Simulation summary

clean W(110) surface, reaction Si(OH)(OtBu)3 → Si(OH)(OtBu)2* + OtBu* (Si(OH)(OtBu)3 = tris(tert-butoxy)(hydroxy)silane) at a full inhibitor layer of butanethiol (bound by BuSH → C4H9S* + ½ H2; 6.1 per nm²), 1.48 nm² surface unit cell, gas-phase pressure of 10 Pa
functional: transition-state theory on r²SCAN+rVV10
remark: not checked against measurements; a surface atom is drawn up, over an unknown barrier; from a constrained structure, not a true saddle; with estimated vibrations
log10 of the forward prefactor in s⁻¹ at 250 °C, with the adsorbed state as the initial state: 11.5
log10(k/s⁻¹) from the adsorbed state at 250 °C: -114.8

NH-terminated TiN(111) (a full NH monolayer on the sites of the next N layer), reaction N-H* + MoOCl4 → N-MoCl4(OH)*, 0.93 nm² surface unit cell, gas-phase pressure of 10 Pa
functional: transition-state theory on r²SCAN+rVV10
remark: this method missed its lab check on sticking probabilities; crowded by its periodic images; the adsorbed molecule is an ion
log10 of the forward prefactor in s⁻¹ at 250 °C, with the adsorbed state as the initial state: 13.0
log10(k/s⁻¹) from the adsorbed state at 250 °C: 1.4

non-crystalline SiO₂ with 4.1 surface OH groups per square nanometer, reaction O-H* + MoCl5 → O-MoCl4* + HCl at a full inhibitor layer of benzoic acid (bound by PhCOOH + OH* → C7H5O2* + H2O; 3.4 per nm²), 1.45 nm² surface unit cell, gas-phase pressure of 10 Pa
functional: transition-state theory on r²SCAN+rVV10
remark: not checked against measurements; a higher saddle may lie on the way; one patch of a glass that a learned potential made; the slab has a lower form; with estimated vibrations
log10 of the forward prefactor in s⁻¹ at 400 °C, with the adsorbed state as the initial state: 12.2
log10(k/s⁻¹) from the adsorbed state at 400 °C: -10.0

clean Ir(111) surface, reaction RuCp2 → Ru(C5H5)* + C5H5* (RuCp2 = bis(cyclopentadienyl)ruthenium), 1.02 nm² surface unit cell, gas-phase pressure of 10 Pa
functional: transition-state theory on r²SCAN+rVV10
remark: this method missed its lab check on sticking probabilities; crowded by its periodic images; from a constrained structure, not a true saddle; the adsorbed molecule has a nearly broken bond; with estimated vibrations
log10 of the forward prefactor in s⁻¹ at 250 °C, with the adsorbed state as the initial state: 13.2
log10(k/s⁻¹) from the adsorbed state at 250 °C: -2.4

clean Ru(0001) surface, reaction Ru(tmm)(CO)3 → C7H5O3Ru* + H* (by C-H scission; Ru(tmm)(CO)3 = tricarbonyl(trimethylenemethane)ruthenium) at a full inhibitor layer of 1-octanethiol (bound by OctSH → C8H17S* + ½ H2; 5.7 per nm²), less one molecule per cell,, 1.57 nm² surface unit cell, gas-phase pressure of 10 Pa
functional: transition-state theory on r²SCAN+rVV10
remark: not checked against measurements; a higher saddle may lie on the way; from a constrained structure, not a true saddle; the inhibitors move aside, over an unknown barrier; the reference layer relaxed to a lower form; the top may be a constrained point on the way into the layer; with estimated vibrations
log10 of the forward prefactor in s⁻¹ at 250 °C, with the adsorbed state as the initial state: 12.1
log10(k/s⁻¹) from the adsorbed state at 250 °C: -2.6

amorphous MoO3 with 4.1 OH per nm² (a model of molybdenum's native oxide), reaction MoCl5 → MoCl4* + Cl* at a full inhibitor layer of (dimethylamino)trimethylsilane (bound by SiMe3(NMe2) + H* → SiC3H9* + C2H7N; 2.7 per nm²), 1.46 nm² cell, gas at 10 Pa
functional: transition-state theory on r²SCAN+rVV10
remark: not checked against measurements; from a constrained structure, not a true saddle; may be too low, as electrons probably enter the slab's coarsely sampled conduction band; one patch of a glass that a learned potential made; with estimated vibrations
log10 of the forward prefactor in s⁻¹ at 400 °C, with the adsorbed state as the initial state: 13.2
log10(k/s⁻¹) from the adsorbed state at 400 °C: 4.8

amorphous HfO2 with 6.7 OH per nm², reaction O-H* + HfCpCl3 → O-HfCl3* + CpH (HfCpCl3 = trichloro(cyclopentadienyl)hafnium) at a full inhibitor layer of acetylacetone (enol) (bound by Hacac + OH* → C5H7O2* + H2O; 3.3 per nm²), less one molecule per cell,, 1.19 nm² cell, gas at 10 Pa
functional: transition-state theory on r²SCAN+rVV10
remark: not checked against measurements; one patch of a glass that a learned potential made; with estimated vibrations
log10 of the forward prefactor in s⁻¹ at 250 °C, with the adsorbed state as the initial state: 12.0
log10(k/s⁻¹) from the adsorbed state at 250 °C: 0.0

wurtzite CoO(0001) with 5.7 bridging OH per nm² (a model of native cobalt oxide), reaction Ru(PhEt)(Et-chd) → C16H21Ru* + H* (by C-H scission, and then H2O leaves to the gas, taking the surface's OH with it; Ru(PhEt)(Et-chd) = (1-ethyl-1,4-cyclohexadiene)(ethylbenzene)ruthenium), 1.40 nm² surface unit cell, gas-phase pressure of 10 Pa
functional: transition-state theory on r²SCAN+rVV10
remark: this method missed its lab check on sticking probabilities; a lower path may exist; crowded by its periodic images; with estimated vibrations
log10 of the forward prefactor in s⁻¹ at 250 °C, with the adsorbed state as the initial state: 13.7
log10(k/s⁻¹) from the adsorbed state at 250 °C: 1.6

bare NiAl(110), reaction Hf(MeCp)2Me(OMe) → Hf(MeCp)2(OMe)* + Me* (Hf(MeCp)2Me(OMe) = methoxo(methyl)bis(methylcyclopentadienyl)hafnium), 0.92 nm² cell, gas at 10 Pa
functional: transition-state theory on r²SCAN+rVV10
remark: this method missed its lab check on sticking probabilities; with estimated vibrations
log10 of the forward prefactor in s⁻¹ at 250 °C, with the adsorbed state as the initial state: 12.8
log10(k/s⁻¹) from the adsorbed state at 250 °C: 1.5

H-passivated Ge(100)-2×1 with each dimer atom bonded to one H, reaction MoOCl4 → MoOCl3* + Cl*, 1.28 nm² surface unit cell, gas-phase pressure of 10 Pa
functional: transition-state theory on r²SCAN+rVV10
remark: this method missed its lab check on sticking probabilities; an electron probably moves on adsorption; the saddle may be that of another motion; with estimated vibrations
log10 of the forward prefactor in s⁻¹ at 250 °C, with the adsorbed state as the initial state: 12.4
log10(k/s⁻¹) from the adsorbed state at 250 °C: 3.4

disordered RuO2 layer on Ru(0001), with 3.8 OH per nm² (a model of ruthenium's native oxide), reaction Ru(EtCp)2 → C14H17Ru* + H* (by C-H scission; Ru(EtCp)2 = bis(ethylcyclopentadienyl)ruthenium) at a full inhibitor layer of bis(dimethylamino)dimethylsilane (bound by SiMe2(NMe2)2 + H* → SiC4H12N* + C2H7N; 1.9 per nm²), 1.57 nm² cell, gas at 10 Pa
functional: transition-state theory on r²SCAN+rVV10
remark: not checked against measurements; an unconfirmed saddle; one patch of a glass that a learned potential made; with estimated vibrations
log10 of the forward prefactor in s⁻¹ at 250 °C, with the adsorbed state as the initial state: 13.5
log10(k/s⁻¹) from the adsorbed state at 250 °C: -13.6

clean Cu(111) surface, reaction HfCp(NMe2)3 → C11H22HfN3* + H* (by C-H scission; HfCp(NMe2)3 = (cyclopentadienyl)tris(dimethylamido)hafnium) at a full inhibitor layer of octylphosphonic acid (bound by OctPO3H2 → PC8H18O3* + ½ H2; 5.4 per nm²), less one molecule per cell,, 1.48 nm² surface unit cell, gas-phase pressure of 10 Pa
functional: transition-state theory on r²SCAN+rVV10
remark: not checked against measurements; a surface atom is drawn up, over an unknown barrier; from a constrained structure, not a true saddle; its electronic state is in doubt; the reference layer relaxed to a lower form; with estimated vibrations
log10 of the forward prefactor in s⁻¹ at 250 °C, with the adsorbed state as the initial state: 12.7
log10(k/s⁻¹) from the adsorbed state at 250 °C: -35.5

Cl-terminated Si₀.₅Ge₀.₅(100)-(2×1) (one Cl per dimer atom), reaction Cl* + PH2(tBu) → H* + PH(tBu)Cl (PH2(tBu) = (tert-butyl)phosphine), 1.22 nm² surface unit cell, gas-phase pressure of 10 Pa
functional: transition-state theory on r²SCAN+rVV10
remark: this method missed its lab check on sticking probabilities; a lower path may exist; a lower, reacted state exists; one random arrangement of the alloy; with estimated vibrations
log10 of the forward prefactor in s⁻¹ at 250 °C, with the adsorbed state as the initial state: 13.4
log10(k/s⁻¹) from the adsorbed state at 250 °C: -7.4

clean Co(0001) surface, reaction CoCp2 → C10H9Co* + H* (by C-H scission; CoCp2 = bis(cyclopentadienyl)cobalt) at a full inhibitor layer of butanethiol (bound by BuSH → C4H9S* + ½ H2; 6.1 per nm²), 1.47 nm² surface unit cell, gas-phase pressure of 10 Pa
functional: transition-state theory on r²SCAN+rVV10
remark: not checked against measurements; a surface atom is drawn up, over an unknown barrier; from a constrained structure, not a true saddle; its electronic state is in doubt; with estimated vibrations
log10 of the forward prefactor in s⁻¹ at 250 °C, with the adsorbed state as the initial state: 11.2
log10(k/s⁻¹) from the adsorbed state at 250 °C: -41.4

NiSi(010) (bare, space group Pnma, shortest axis b), reaction Hf(NMe2)4 → Hf(NMe2)3* + NMe2* (Hf(NMe2)4 = tetrakis(dimethylamido)hafnium) at a full inhibitor layer of aniline (bound by aniline → C6H6N* + H*; 2.7 per nm²), 1.13 nm² surface unit cell, gas-phase pressure of 10 Pa
functional: transition-state theory on r²SCAN+rVV10
remark: not checked against measurements; from a constrained structure, not a true saddle; the slab has a lower form; with estimated vibrations
log10 of the forward prefactor in s⁻¹ at 250 °C, with the adsorbed state as the initial state: 8.2
log10(k/s⁻¹) from the adsorbed state at 250 °C: -18.4

clean Mo(110) surface, reaction MoCl5 → MoCl4* + Cl* at a full inhibitor layer of butyltrihydroxysilane (bound by Si(nBu)(OH)3 → SiC4H11O3* + ½ H2; 5.2 per nm²), 1.54 nm² surface unit cell, gas-phase pressure of 10 Pa
functional: transition-state theory on r²SCAN+rVV10
remark: not checked against measurements; each molecule is taken to wait as the bound ion; from a constrained structure, not a true saddle; includes a rearrangement of the surface; the adsorbed precursor is ionized, so this holds only at about one per cell; the inhibitors move aside, over an unknown barrier; the reference layer relaxed to a lower form; the top may be a constrained point on the way into the layer; with estimated vibrations
log10 of the forward prefactor in s⁻¹ at 400 °C, with the adsorbed state as the initial state: 12.2
log10(k/s⁻¹) from the adsorbed state at 400 °C: -10.2

bare cubic TaN(100), distorted, reaction RuCpEt(CO)2 → C9H9O2Ru* + H* (by C-H scission, with the H going to the surface's N; RuCpEt(CO)2 = dicarbonyl(cyclopentadienyl)(ethyl)ruthenium), 1.54 nm² cell, gas at 10 Pa
functional: transition-state theory on r²SCAN+rVV10
remark: this method missed its lab check on sticking probabilities; a structure isn't fully relaxed; the ideal slab's distortion is peculiar to this cell; with estimated vibrations
log10 of the forward prefactor in s⁻¹ at 250 °C, with the adsorbed state as the initial state: 13.2
log10(k/s⁻¹) from the adsorbed state at 250 °C: -0.6

NH₂/NH-terminated amorphous Si₃N₄ (4.3 NH₂/nm², 4.3 NH/nm²), reaction [C6H5O]* + Hf(NMe2)4 → NMe2* + [C6H5O]Hf(NMe2)3 (Hf(NMe2)4 = tetrakis(dimethylamido)hafnium) at a full inhibitor layer of phenol (bound by phenol → C6H5O* + H*; 1.7 per nm²), 1.16 nm² surface unit cell, gas-phase pressure of 10 Pa
functional: transition-state theory on r²SCAN+rVV10
remark: not checked against measurements; from a constrained structure, not a true saddle; its edge-sharing tetrahedra may be unusually reactive; one patch of a glass that a learned potential made; the slab has a lower form; with estimated vibrations
log10 of the forward prefactor in s⁻¹ at 250 °C, with the adsorbed state as the initial state: 10.5
log10(k/s⁻¹) from the adsorbed state at 250 °C: -7.5

AlN(0001) (3 NH₂ + 1 NH₃ on every four surface Al atoms) with the surface product of N-H* + MoOCl₄ → N-MoOCl₃* + HCl, reaction MoOCl3* + H2 → MoHCl3(OH)*, 1.00 nm² surface unit cell, gas-phase pressure of 10 Pa
functional: transition-state theory on r²SCAN+rVV10
remark: not checked against measurements; the polar slab has an unscreened field; the precursor's own reaction is doubtful; with estimated vibrations
log10 of the forward prefactor in s⁻¹ at 250 °C, with the adsorbed state as the initial state: 10.7
log10(k/s⁻¹) from the adsorbed state at 250 °C: -7.6

clean Rh(111) surface, reaction MoO2Cl2 → MoOCl2* + O* at a full inhibitor layer of (dimethylamino)trimethylsilane (bound by SiMe3(NMe2) → SiC5H14N* + ½ H2; 2.0 per nm²), 0.99 nm² surface unit cell, gas-phase pressure of 10 Pa
functional: transition-state theory on r²SCAN+rVV10
remark: not checked against measurements; r2SCAN+rVV10's magnetism here may be an artefact; the inhibitors move aside, over an unknown barrier; with estimated vibrations
log10 of the forward prefactor in s⁻¹ at 400 °C, with the adsorbed state as the initial state: 13.2
log10(k/s⁻¹) from the adsorbed state at 400 °C: 2.2

non-crystalline Al₂O₃ with 7.2 surface OH groups per square nanometer, reaction O-H* + SiH2Cl2 → O-SiH2Cl* + HCl, 1.11 nm² surface unit cell, gas-phase pressure of 10 Pa
functional: transition-state theory on r²SCAN+rVV10
remark: this method missed its lab check on sticking probabilities; a lower path may exist; an adduct forms first, over the path's highest saddle; includes a surface proton's move; one patch of a glass that a learned potential made; other bonds change too; the saddle covers only part of the step; the slab has a lower form
log10 of the forward prefactor in s⁻¹ at 250 °C, with the adsorbed state as the initial state: 12.7